Calculated properties

With LDA, we obtain for hexagonal CdTe (remark: doubtful: it includes the strain energy of another functional's geometry) a formation enthalpy of -0.34 eV/atom. Experimentally, CdTe (zincblende, F-43m) has a formation enthalpy of -22.1 kcal/mol, or -0.479 eV/atom.
Calculations on a sheet of rhombohedral Bi2Se3 in R-3m (3 layers) with HSE06 yield an E$_{vac}$ − E$_{VBM}$ of 5.81 eV.